Simulation summary

Compound	Symmetry	Method	Result
IrPt6Zn intermetallic	C2/m	r²SCAN	average Bader volume of Ir 14.9 Å3; average Bader volume of Pt 15.8 Å3; average Bader volume of Zn 9.9 Å3
Ni5Rh4Cu intermetallic	C2/m	r²SCAN	average Bader volume of Ni 10.6 Å3; average Bader volume of Rh 14.5 Å3; average Bader volume of Cu 10.6 Å3
Rh4IrGa5	P4/mmm	r²SCAN	average Bader volume of Rh 16.2 Å3; average Bader volume of Ir 18.1 Å3; average Bader volume of Ga 10.6 Å3
C4H10CdCl4F6N2	C2/c	r2SCAN+rVV10	average Bader volume of N 12.8 Å3; average Bader volume of H 4.0 Å3; average Bader volume of Cd 15.6 Å3; average Bader volume of C 5.6 Å3; average Bader volume of Cl 31.3 Å3; average Bader volume of F 15.2 Å3